low-density non-crystalline InGaZnO4 (mass density 5.53 g/cm³), O atom (bonded to 1 Ga and 2 Zn at 1.86 to 1.98 Å), defect-free, quenched sample 5 / LAK on r²SCAN geometries (remark: such values missed their lab check; a learned potential made the glass) / quadrupole coupling C_Q of ¹⁷O 4.54 MHz